Crystal  Symmetry  System  Functional  Remark  Substitution energy E_sub [eV]
HfTa2C3  I4/mmm  Mo substitutional on Hf, on 1 of 5 sublattice sites  revTPSS  doubtful: it includes the strain energy of another functional's geometry  2.2
Co3NiSi8  Pm-3m  In substitutional on Si, on 1 of 16 sublattice sites  r2SCAN meta-GGA  doubtful: it includes the strain energy of another functional's geometry  2.0
TiTaAl4  Amm2  W substituting for Ta, 1 in 6  PET-MAD-S 1.6 (machine-learned potential)  -  0.7
Zr3O  P6322  S substitutional on O, on 1 of 6 sublattice sites  WC  doubtful: it includes the strain energy of another functional's geometry  3.0
NaBiTi2O6  R3  In substitutional on Ti (3-fold site), on 1 of 8 sublattice sites  MACE-MPA-0 (machine-learned potential)  -  5.4
ordered Hf1.5Zr0.5NbN3  P3m1  O substitutional on N (site 2 of 6), on 1 of 18 sublattice sites  MACE-MPA-0 (machine-learned potential)  -  -1.3
VNb2CN2  P-6m2  Mo substitutional on vanadium, on 1 of 4 sublattice sites  SCAN  doubtful: it includes the strain energy of another functional's geometry  0.6
Ruddlesden–Popper Sr3Ti2O7  I4/mmm  Ca substituting for Sr (12-fold site), 1 in 12  DFT (PBEsol)  -  0.4
Cu2InGaO4  P-3m1  Sn substituting for Ga, 1 in 4  PBE+D3(BJ)  doubtful: it includes the strain energy of another functional's geometry  1.5
Ga4Al4P3As5  Pm  S substituting for P (next to 2 Al and 2 Ga), 1 in 6  DFT (PBEsol)  -  0.2
NbMoS4  P-6m2  Ta substitutional on Nb, on 1 of 4 sublattice sites  r2SCAN meta-GGA  doubtful: it includes the strain energy of another functional's geometry  0.0
alpha-cristobalite GeO2  P41212  Al substituting for Ge, 1 in 8  DFT (PBEsol)  -  -0.8